Calculated properties

| compound | symmetry | case | theory | result |
|---|---|---|---|---|
| Ta3NbC4 | I4/mmm | -0.75% uniaxial strain along [100] | DFT-PBEsol | mean atomic volume 11 A^3/atom |
| cobalt nickel silicide Co₇NiSi₈ | #146 | (0001) plane strained biaxially by +0.75% | DFT-PBEsol | computed band gap E_g 0.0 eV |